crystal; space group; system; functional; remark; result
bare Mo(110); -; band of the antisymmetric Mo-N stretch of NH2 bonded to two Mo (2 modes per cell) at the reacting site after the step N2H4 → NH2* + NH2* (N2H4 dissociates at its N-N bond), 1.1 nm² cell; r²SCAN+rVV10; "such values missed their lab check in r2SCAN+rVV10; the product may have lower forms"; "harmonic wavenumber of the band's lowest mode 334 cm-1; harmonic wavenumber of the band's highest mode 341 cm-1"
F transfer to the surface (WOF₄* → WOF₃* + F*) on the Si-terminated (112) slab of tetragonal WSi₂ with a preadsorbed I layer of 5.6 atoms nm⁻²; -; surface cell area 1.24 nm²; harmonic transition-state theory on RPBE//rev-vdW-DF2; "the layer has a lower arrangement that the search missed; the surface itself rearranges; the layer rearranges into a higher form than its reference, and a lower one may exist; may include a further rebuilding of the surface; may be too fast, as any rise to the separated fragments isn't counted"; log10 of the reaction probability per collision from the gas (300 °C, if the layer doesn't block it) -21.9
a shorted capacitor of wurtzite Al0.67Sc0.33N (0001) between Ti-ended TiN(111) electrodes; -; 8 cation planes thick, ordered alloy with zigzag chains of the rarer cation, rock-salt TiN strained to fit the film, single domain, with In in place of all the outermost cations at its top interface, polarized away from the top interface, at the interface that the polarization points toward; r²SCAN+rVV10; "not checked against measurements; the electrode is strained by up to 5.6%; an interface reacted"; "areal density of contacts from the film's Sc to the electrode's Ti 25.3 per nm²; shortest length of contacts from the film's Sc to the electrode's Ti 2.79 Å; mean length of contacts from the film's Sc to the electrode's Ti 3.68 Å; areal density of contacts from the film's Al to the electrode's Ti 21.7 per nm²; shortest length of contacts from the film's Al to the electrode's Ti 2.98 Å; mean length of contacts from the film's Al to the electrode's Ti 3.00 Å"
O monomer on Ru(10-10); -; -; r²SCAN+rVV10; "not checked against measurements; the slab's magnetism may be an artefact"; adsorption energy from the free atom (negative if bound) -5.707 eV
ordered ZnSe₀.₂₅S₀.₇₅; #215; Er dopant on a Zn site, ordered alloy; r2SCAN; -; "Bader charge of the Er atom (defect charge +1) 1.92 e; Bader charge of the Er atom (defect charge -1) 1.81 e"
uncovered Cu(110) substrate; -; recoil ejection of Cu from the surface, one trajectory, outermost Cu atom holding 7 Cu-Cu bonds to the surface given 10.89 eV at 50° from the outward surface normal, random unshadowed azimuth, cell area 0.72 nm², T = 0 K; r²SCAN molecular dynamics; may be off, as the trajectory didn't conserve energy well; "kinetic energy of the Cu along the normal (at 134.02 fs) 0.63 eV; kinetic energy of the Cu along the normal (at 173.85 fs) 0.42 eV"
Pd_4/β-Si₃N₄(0001) (bare surface); -; most favorable adsorption geometry found, cluster unreacted with the surface; r²SCAN+rVV10; "this method missed its lab check; a much lower form may have been missed; this method wrongly makes the bulk metal magnetic; the surface is metastable, as it has a lower form"; energy per atom relative to the bulk metal 0.14 eV
nitrogen substituting for oxygen near the interface of amorphous SiO₂ on amorphous InGaZnO₄, model 2; -; in the amorphous InGaZnO₄, 3.5 Å away from interface 1; HISS; "one site in one model; shallow levels aren't counted; the defect moves or rebonds away from this site; includes a wider rearrangement of the stack"; stable charge with the Fermi level at the VBM of amorphous InGaZnO4 7 e
one Pt atom on free-standing monolayer 1H-MoS2 with one S vacancy in the upper face, at 4% biaxial tension; -; -; HSE06+rVV10 on r²SCAN+rVV10 geometries; the same calculation in r2SCAN+rVV10 missed its lab check; "binding energy (at its deepest site, against the free atom, positive if bound) 6.09 eV; energy relative to the free atom (at the transition state for passing through) -2.49 eV; energy relative to an adatom on the pristine sheet (at its deepest site) -2.93 eV; energy relative to an adatom on the pristine sheet (at the transition state for passing through) 0.66 eV"
TiSi₂; #63; Pt dopant on a Si site, most favorable crystallographically distinct site, rich conditions limited only by the pure elements or spontaneous vacancies, no other intermetallics or compounds included; PBEsol on r²SCAN geometries; not checked against measurements; "solution energy (Ti-rich, Pt from bulk Pt) -1.77 eV; solution energy (Si-rich, Pt from bulk Pt) -0.76 eV"
Ge(111):H (1 H per top Ge); -; etch step (*Ge)SiHCl2 + HF(g) → *GeH + SiHCl2F(g) (HF breaking the last Si-Ge back bond), 1.25 nm² surface cell; rev-vdW-DF2//r²SCAN+rVV10; not checked against measurements; "adsorption energy before reaction (negative if bound) -0.21 eV; reaction energy (from the separated reactants to the separated products) -0.80 eV; reaction energy (from the separated reactants to the adsorbed products, before desorption) -1.02 eV; desorption energy of the gaseous product 0.22 eV"
gaseous Te(CF3)Cl; -; name: chloro(trifluoromethyl)tellurium; binary-encounter-Bethe (BEB) theory on G0W0 levels//ωB97X-D3(BJ); not checked against measurements; "total electron-impact ionization cross section at 70 eV 12.7 Å²; total electron-impact ionization cross section at 100 eV 12.6 Å²; total electron-impact ionization cross section at 200 eV 10.4 Å²; total electron-impact ionization cross section at 500 eV 6.35 Å²; total electron-impact ionization cross section at 1000 eV 3.92 Å²"
Si₂H₆* on Co/Si-terminated CoSi(100) with Si* preadsorbed at 13.7 nm⁻²; -; surface cell area 1.17 nm²; rev-vdW-DF2; -; "net Bader charge on the adsorbate -0.05 e; work function change on adsorption -0.02 eV; highest harmonic wavenumber of the adsorbate 2147 cm-1"
otherwise clean AlAs(110); -; reaction CH3* + H* → CH4(g) (recombinative desorption) at two top atoms that face each other across a trough (Al-CH3 and As-H), 1.36 nm² cell; r²SCAN+rVV10; this method missed its lab check on barriers; "activation barrier 1.02 eV; reverse barrier (from the adsorbed products) 1.60 eV"
a free-standing (111) film of 6 cation layers cut from polar orthorhombic (Pca21) ZrO2; -; polar axis c, with 1 × (OH⁻ added on the positive face and H⁺ added on the negative face), doped with 1 Ti for Zr per 46 Å² cell, dopants in the outermost cation layer at the polarization's negative face; r²SCAN+rVV10; not checked against measurements; "mean effective coordination number of Ti 5.1; mean bond length of Ti 1.970 Å; mean Bader charge of Ti 2.31 e; mean change in the bond vectors far from the dopants 0.00 Å"
alpha-quartz SiO₂; #154; complex formed by a Sn dopant on a Si site and a Hf dopant on a Si site, charge -1, spin 1/2, about C1 symmetry, nucleus: O with 1 Si at 1.59 Å and 1 Sn at 1.99 Å, 1.99 Å from the atom with the most spin; r²SCAN on HSE06 geometries; a lower, rearranged state exists; "quadrupole coupling eQVzz/h of ¹⁷O -3.95 MHz; net spin on the atom (in its Voronoi cell) 0.060 electrons"
aqueous cleavage of the Si-O bond of Si-OH at a corner of the cage Si4O6, whose other corners bear H (a cluster model of SiO2) by water; -; associative mechanism, in pure water, 3 extra water molecules treated explicitly; LC-ωPBE-D3(BJ)/SMD//B3LYP-D4; "this method missed its lab check; in ωB97M-V/SMD it lies below a neighboring minimum, so is no barrier from that side"; "Gibbs energy of the second transition state relative to the separated reactants (H transfer, 25 °C) 36.9 kJ/mol; Gibbs energy of the third transition state relative to the separated reactants (H transfer, 25 °C) 37.8 kJ/mol"
a-InZnO (In:Zn = 1:5); -; "Zn atom (bonded to 4 O; 3.84 Å from the defect) at interstitial H (charge +1; as a hydroxyl; nearest metals Zn at 2.4 Å, Zn at 2.4 Å, Zn at 2.5 Å, Zn at 2.8 Å and Zn at 2.8 Å)"; HSE06 on r²SCAN geometries; "such values missed their lab check; a learned potential made the glass"; quadrupole coupling C_Q of ⁶⁷Zn -12.5 MHz
amorphous indium gallium zinc oxide with an atomic ratio of In:Ga:Zn = 1:1:4; -; Zn atom (bonded to 4 O at 1.97 to 2.09 Å), non-defective cell, melt-quench realization 6; LAK on r²SCAN geometries; "such values missed their lab check; a learned potential made the glass"; quadrupole coupling C_Q of ⁶⁷Zn 15.3 MHz
TS1 structure for attack of NH₃ on WO₂(OH)-OWO₂OH (a molecular model of WO₃) leading to W–O cleavage in water; -; "3 further explicit waters, etchant at 1 mol/L, a path on which the metal first binds the new group; at this point: W-N forms"; B3LYP-D4/C-PCM; -; "W-O distance (bond to the leaving group) 1.864 Å; magnitude of the imaginary frequency 146 cm-1; W-N distance (forming bond) 2.905 Å; angle between the forming bond and the bond to the leaving group 75 degrees"
SiH3SiH2SiH2 adsorbed on Si-terminated NiSi2(111) precovered with 5.2 CH2CHCH2 per nm²; -; 1.15 nm² cell; RPBE//rev-vdW-DF2; "the same calculation in rev-vdW-DF2 missed its lab check on clean surfaces; the surface itself rearranges; the layer has a lower arrangement that the search missed; the search may have missed a lower arrangement of the layer"; formation energy (against SiH4(g) and H2(g)) 1.56 eV
amorphous indium gallium zinc oxide with an atomic ratio of In:Ga:Zn = 2:3:1; -; "In atom (bonded to 6 O; 3.29 Å from the defect) at interstitial H (charge -1; as H on metal; nearest metals Zn at 1.7 Å, Ga at 2.0 Å, In at 2.2 Å, In at 2.3 Å and Zn at 2.9 Å)"; r2SCAN; "such values missed their lab check, which had only other elements; a learned potential made the glass; usually not the lowest form at this charge"; "quadrupole coupling C_Q of ¹¹⁵In 182 MHz; field-gradient asymmetry η 0.42"
4H-SiC; P63mc; As on Si's site next to vanadium (V, which isn't a vacancy) on Si's site, 4H polytype, charge 0, spin 1, on the hexagonal site of Si and the quasi-cubic site of Si, about Cs symmetry, nucleus: As with 4 C at 1.89 to 1.94 Å, part of the defect, 3.17 Å from the atom with the most spin; r²SCAN on HSE06 geometries; "the isotropic part lacks core polarization; in a test radical the isotropic part was over 25% off the all-electron value"; "isotropic ⁷⁵As hyperfine coupling a 97.2 MHz; axial ⁷⁵As hyperfine coupling b (A∥ = a + 2b) 2.43 MHz"
bare β-Ga2O3(010); -; reaction Ga* + 3 HCl(g) + DME(g) → Ga vacancy holding 3 H + GaCl3(DME)(g) (DME = 1,2-dimethoxyethane) at a top Ga atom (originally bonded to 3 O), 1.37 nm² cell; HSE06-D3(BJ)//r²SCAN+rVV10; "not checked against measurements; the surface is metastable, as it has a lower form"; overall reaction energy per atom removed -5.00 eV
C on O's site with added F near the interface of amorphous HfO2 on amorphous InGaZnO4; -; 3.1 Å into the amorphous InGaZnO4 from interface 1; r2SCAN; "one site in one model; includes a wider rearrangement of the stack; its depth differs with its charge; not checked against measurements"; binding energy (positive if bound) relative to a free F atom (charge +3 before and after) 3.76 eV
AlN(0001), with three F for every four top Al atoms; -; "S atom (bonded to H and C, and to Al of the surface; donating an H bond to F) of intact adsorbed EtSH, coverage 1.00 per nm²"; r²SCAN ΔSCF on r²SCAN+rVV10 geometries; "its lab check passed, but had no case like this; the slab has an unscreened polarization field; the slab's own field lowers the top's lines by roughly 0.55 eV against the substrate's; a bond of the surface opens"; core-level S 2p3/2 binding energy (from the vacuum level of the adsorbate-free surface, calibrated to one measured line) 169.90 eV
aqueous conversion of [BiBr(H2O)7]²⁺ (dodecahedral, singlet) to [BiBr(H2O)6]²⁺ (pentagonal bipyramidal, singlet); -; balancing H2O in the liquid state; ωB97M-V/SMD//B3LYP-D4 with no outer waters; not checked against measurements; standard Gibbs energy change at 25 °C 7.9 kJ/mol
amorphous indium gallium zinc oxide with an atomic ratio of In:Ga:Zn = 2:1:3; -; "O atom (bonded to 3 In and 1 Zn; 3.45 Å from the defect) at interstitial H (charge +1; as a hydroxyl; nearest metals In at 2.7 Å, In at 2.8 Å, Zn at 2.8 Å, Zn at 2.8 Å and Ga at 3.1 Å)"; LAK on r²SCAN geometries; "such values missed their lab check; a learned potential made the glass; includes a lasting rearrangement of the glass"; quadrupole coupling C_Q of ¹⁷O -0.35 MHz
hydrogen-terminated Si(001)-2×1 surface, in-plane strain −1.5% (positive = tensile); -; neutral S atom on Si's site, 2.29 nm² surface cell; HSE06-D3(BJ)//r²SCAN+rVV10; "r2SCAN+rVV10 missed its lab check; its electronic state is in doubt; the dopant has lost some of that site's bonds"; segregation energy from the ninth atomic layer to the second atomic layer (negative if favourable) -0.33 eV
Si on C's site near the interface of nitrided SiO2 on the polar faces of 4H-SiC; -; 3.1 Å into the 4H-SiC from interface 2, the C face, (000-1), of 4H-SiC against nitrided SiO2, at a site bonded to 4 Si; HSE06; "one site in one model; this method missed its lab check"; isotropic C-13 hyperfine coupling of the atom with the most spin (charge state +1) 100.1 MHz
the reaction Al(N(CH3)2)2I* → Al(N(CH3)2)2* + I* on Al-terminated D023-ZrAl3(110); -; -; harmonic transition-state theory on optB88-vdW//rev-vdW-DF2; the same calculation in rev-vdW-DF2 missed its lab check on barriers; "log10 of the forward rate constant in s⁻¹ (200 °C) 8.9; log10 of the forward rate constant in s⁻¹ (300 °C) 9.6; log10 of the forward rate constant in s⁻¹ (400 °C) 10.0; log10 of the backward rate constant in s⁻¹ (300 °C, per site at unit coverages) 8.1; log10 of the reaction probability per collision from the gas (300 °C) 0.0"
S diffusion along the coincidence interface of Rh(111) with bcc Ta(110); -; coincidence lattice with 6:5 surface cells, θ = 19.5°, ε(Ta) = -0.4%, -2.4%; RPBE; "the same calculation in r2SCAN missed its lab check; an idealized interface"; energy of the substitutional S above the most stable state of S there 0.00 eV